DFT results

## In8Bi3P5 in C2
HSEsol results
remark: doubtful: it includes the strain energy of another functional's geometry
excess enthalpy over a mechanical mixture of P42/mnm InBi and P42/mnm InP: 82.14 meV per atom